Calculated properties

Within r2SCAN meta-GGA, TiBi$_{2}$O$_{5}$ (No. 36) (at 300 K) is found to have a lattice thermal conductivity within one 100 nm grain (a) of 1.0 W/(m K), a lattice thermal conductivity within one 100 nm grain (b) of 1.1 W/(m K) and a lattice thermal conductivity within one 100 nm grain (c) of 1.4 W/(m K).
NbV2O6 (P1) (at 600 K) was studied in r²SCAN+U, where its lattice thermal conductivity within one 100 nm grain (a) equals 4.0 W/(m K), its lattice thermal conductivity within one 100 nm grain (b) equals 3.2 W/(m K) and its lattice thermal conductivity within one 100 nm grain (c) equals 3.7 W/(m K).
Mn$_{3}$NiCu$_{2}$O$_{8}$ (No. 166) (at 300 K) was studied in r²SCAN+U, where its lattice thermal conductivity within one 100 nm grain (a) equals 3.7 W/(m K), its lattice thermal conductivity within one 100 nm grain (b) equals 3.7 W/(m K) and its lattice thermal conductivity within one 100 nm grain (c) equals 4.0 W/(m K).
CdI2-type PtO$_{2}$ (at 600 K) was studied in r²SCAN+rVV10, where its lattice thermal conductivity within one 100 nm grain (a) equals 77 W/(m K), its lattice thermal conductivity within one 100 nm grain (b) equals 77 W/(m K) and its lattice thermal conductivity within one 100 nm grain (c) equals 1.8 W/(m K).
Within r²SCAN+U, SnMn$_{3}$O$_{8}$ (No. 186) (at 600 K) is found to have a lattice thermal conductivity within one 100 nm grain (a) of 7.5 W/(m K), a lattice thermal conductivity within one 100 nm grain (b) of 7.5 W/(m K) and a lattice thermal conductivity within one 100 nm grain (c) of 5.2 W/(m K).
VSe$_{5}$ (No. 63) (at 300 K) was studied in r²SCAN+rVV10 (remark: metallic, and in good metals electrons carry most of the heat; the lattice part leaves out scattering by electrons, so may be too high), where its lattice thermal conductivity within one 100 nm grain (a) equals 6.8 W/(m K), its lattice thermal conductivity within one 100 nm grain (b) equals 0.56 W/(m K) and its lattice thermal conductivity within one 100 nm grain (c) equals 2.9 W/(m K).
Within r2SCAN meta-GGA, Li4TaN3 (Ibca) (at 600 K) is found to have a lattice thermal conductivity within one 100 nm grain (a) of 3.1 W/(m K), a lattice thermal conductivity within one 100 nm grain (b) of 2.6 W/(m K) and a lattice thermal conductivity within one 100 nm grain (c) of 2.5 W/(m K).
HgCu$_{2}$SiSe$_{2}$S$_{2}$ (No. 42) (at 300 K) was studied in r2SCAN meta-GGA, where its lattice thermal conductivity within one 100 nm grain (a) equals 0.95 W/(m K), its lattice thermal conductivity within one 100 nm grain (b) equals 1.0 W/(m K) and its lattice thermal conductivity within one 100 nm grain (c) equals 0.62 W/(m K).
Within r²SCAN+U, TaFeO$_{4}$ (No. 13) (at 600 K) is found to have a lattice thermal conductivity within one 100 nm grain (a) of 3.8 W/(m K), a lattice thermal conductivity within one 100 nm grain (b) of 2.6 W/(m K) and a lattice thermal conductivity within one 100 nm grain (c) of 4.4 W/(m K).
Within r2SCAN meta-GGA, marcasite-type RuTe$_{2}$ (at 600 K) is found to have a lattice thermal conductivity within one 100 nm grain (a) of 7.5 W/(m K), a lattice thermal conductivity within one 100 nm grain (b) of 6.8 W/(m K) and a lattice thermal conductivity within one 100 nm grain (c) of 9.0 W/(m K).
Within r2SCAN meta-GGA, Mg$_{3}$CaSi$_{4}$O$_{12}$ (No. 5) (at 300 K) is found to have a lattice thermal conductivity within one 100 nm grain (a) of 3.5 W/(m K), a lattice thermal conductivity within one 100 nm grain (b) of 2.9 W/(m K) and a lattice thermal conductivity within one 100 nm grain (c) of 6.8 W/(m K).
Within r²SCAN+rVV10, SnZnAg$_{2}$TeS$_{3}$ (No. 8) (at 300 K) is found to have a lattice thermal conductivity within one 100 nm grain (a) of 0.71 W/(m K), a lattice thermal conductivity within one 100 nm grain (b) of 0.83 W/(m K) and a lattice thermal conductivity within one 100 nm grain (c) of 0.54 W/(m K).